DFT results

V_O with added N near the a-Hf0.5Zr0.5O2/a-SiO2 interface, 1.2 Å into the amorphous Hf0.5Zr0.5O2 from interface 1
functional: DFT-r2SCAN
remark: one site in one model; a metastable level in HSE06; the defect moves or rebonds away from this site; includes a wider rearrangement of the stack; an unsure charge correction; the same calculation in HSE06 missed its lab check
ε(+4/+3) − E_VBM, a-Hf0.5Zr0.5O2: 1.66 eV